Calculated properties

When an F atom (bonded to Mo; accepting an H bond from N, accepting an H bond from O; one of 4 alike) of intact adsorbed MoF6 on aminated monoclinic HfO2(001), with 3.8 bridging NH2 and 3.8 bridging OH per nm² (coverage 0.95 per nm²) is calculated with r2SCAN on r2SCAN+rVV10 geometries (remark: the surface is metastable, as it has a lower form; at best metastable, as a reacted form is lower), the Bader charge of F (ground state) is -0.62 e, the Bader charge of F (with the core hole, counting its charge) is 0.02 e, the adsorbate's gain of Bader electrons with the core hole (which overstates the charge transfer) is 0.31 and the range of the initial-state F 1s shifts over the like atoms (highest less lowest) is 0.21 eV.